Computed values

* reactant-side complex (gas-phase ligand exchange, Ir(CH2CHCH2)(CO)3 + Zn(C2H5)2 → Ir(C2H5)(CO)3 + Zn(CH2CHCH2)(C2H5)), spin multiplicity 1: ωB97X-D3(BJ) entropy minus the summed entropies of the isolated reactants, all at 1 bar and 298 K -194.1 J/(mol K), Hirshfeld group charge Q of the atoms originating from the first reactant 0.18 e
* S at the Σ = 9 (114)[1-10] symmetric tilt grain boundary in fcc Rh, sitting substitutionally on Rh positions, solute excess counted as 0.82 solute atoms per nm²: LAK + Landauer transport (remark: the same calculation in r2SCAN missed its lab check on pure metals' clean boundaries; may not be converged) increase in resistance-area product over the clean boundary 0.049 fΩ m², resistance–area product (RA) 0.448 fΩ m², ⟨R⟩, average electron reflection probability 51.7 %, ballistic Landauer conductance per unit area 1.155 ×10¹⁵ S/m²
* monoclinic Ga2O3, (Fe_Ga–Ge_Ga) defect complex, charge 0, spin 2, on the Ga site with 4 O at a mean 1.84 Å and the Ga site with 6 O at a mean 2.00 Å, about C1 symmetry, nucleus: Ge with 4 O at 1.73 to 1.78 Å, part of the defect, 3.32 Å from the atom with the most spin: DD-PBE0 on HSE06 geometries ⁷³Ge quadrupolar coupling constant 27.5 MHz, integrated spin magnetization in the atom's Voronoi volume 0.003 electrons
* regular N atom near the interface of nitrided SiO2 on the polar faces of 4H-SiC, 1.0 Å into the 4H-SiC from interface 2, the C face, (000-1), of 4H-SiC against nitrided SiO2, total charge +1, reaction: H in a bond of the channel → H on the interface's N: r2SCAN + transition-state theory with a kT/h prefactor (remark: one path at one site in one model; the reactants have a lower arrangement; not checked against measurements) common logarithm of the forward rate coefficient in s⁻¹, with zero-point correction, at 125 °C 8.4, common logarithm of the forward rate coefficient in s⁻¹, with zero-point correction, at 400 °C 10.5
* hydroxylated (001) surface of monoclinic ZrO2 with 7.5 bridging OH groups per nm², C atom (in C8H26HfN4; bonded to 3 H and N; one of 8 alike) of reacted Hf(NMe2)4 (turned into C8H26HfN4 (with H2 from the slab, on O)), surface coverage 0.93 nm⁻²: r2SCAN ΔSCF on r2SCAN+rVV10 geometries (remark: its lab check passed, but had no case like this; other products may be lower) C 1s core ionization energy (relative to the vacuum level of the surface with no adsorbate, calibrated using one experimental peak) 290.84 eV
* a-InGaZnO4, O atom (bonded to 1 In, 1 Ga and 1 Zn; 3.18 Å from the defect) at an O vacancy with one H 4.2 Å away (charge -1; as H on metal; the missing O was bonded to 2 In, 1 Ga and 1 Zn; the metals nearest to the vacant site are In at 1.6 Å, In at 2.0 Å, Zn at 2.2 Å, Ga at 3.3 Å and Ga at 3.4 Å): r²SCAN (remark: not checked against measurements; a learned potential made the glass; metals trap two of the electrons, and in HSE06 such forms are almost never as stable as charge +1; without the cell's charged background, about 0.2 eV higher per unit of positive charge; with the core hole its sign may differ) O 1s binding energy shift in the initial-state approximation, relative to the O mean in the pristine film -0.06 eV, O 1s binding energy shift in the initial-state approximation, relative to the same atom without the defect 0.10 eV
* aqueous-phase scission of the gallium–arsenic bond in Ga(OH)2(H2O)-AsH2 (a molecular model for GaAs) by HF, no additional explicit waters, 1 M etchant, path with the incoming group binding the metal first: LC-ωPBE-D3(BJ)/SMD//B3LYP-D4 (remark: this method missed its lab check; the change with temperature is unreliable; the metal has fewer neighbors than in many solids, so may react far more easily than its film; the metal may hold too few waters; ωB97M-V's barriers on metals are below measured ones) decadic logarithm of the Eyring–Polanyi rate per bond in s⁻¹ at 80 °C with etchant at 1 mol dm⁻³ 2.1
* Cl on O's site in amorphous Ga-Zn oxide (Ga:Zn = 1:2), mean over sites: HSE (remark: a learned potential made the glass; not checked against measurements) Fermi level, counted upwards from the conduction band minimum, at which the ion takes two electrons and parts into a neutral O vacancy and a distant ion (charge +1) 0.02 eV
* Si–O bond cleavage in Si(OH)2F-OSiH3 (a cluster model of SiO2) by OH⁻ in aqueous solution, 4 added explicit waters, c(etchant) = 1 mol/L, along the associative path: ωB97M-V/SMD//B3LYP-D4 (remark: this method missed its lab check) Gibbs free energy barrier at 25 °C (largest rise from the reactants or any preceding minimum) 60.3 kJ/mol, decadic logarithm of the Eyring–Polanyi rate per bond in s⁻¹ at 25 °C with etchant at 1 mol dm⁻³ 2.2, Eyring log(k_2/M⁻¹ s⁻¹) per bond at 25 °C and infinite dilution 8.2
* originally bare monoclinic HfO2(-111) to which HBr has been added at 0.8 per nm², recoil ejection of H from the surface, hydrogen at a depth of 0.39 Å from the slab's highest atom, attached through 1 H–O bond, recoiling perpendicularly outward, 0 K, 1.31 nm² cell: PBEsol on r2SCAN geometries (remark: not checked against measurements) energy required to fully detach neutral H without re-optimisation of any atomic positions 5.29 eV
* wurtzite AlN in P63mc, Sc on Al's site next to interstitial N, charge +1, spin 1, about Cs symmetry, nucleus: Sc with 6 N at 2.02 to 2.55 Å, part of the defect, 2.14 Å from the atom with the most spin: DD-PBE0 on HSE06 geometries (remark: not checked against measurements) e²qQ/h of ⁴⁵Sc -40.1 MHz
* gas-phase ligand-exchange reaction SiHCl2CH2CH3 + Zn(C2H5)2 → SiCl2(CH2CH3)2 + ZnH(C2H5): transition-state theory with Eckart tunneling on r2SCAN-D4//ωB97X-D3(BJ) (remark: not checked against measurements) log10(k_∞/cm³ molecule⁻¹ s⁻¹) at 100 °C -30.7, log10(k_∞/cm³ molecule⁻¹ s⁻¹) at 200 °C -27.7, log10(k_∞/cm³ molecule⁻¹ s⁻¹) at 300 °C -25.7, log10(k_∞/cm³ molecule⁻¹ s⁻¹) at 400 °C -24.3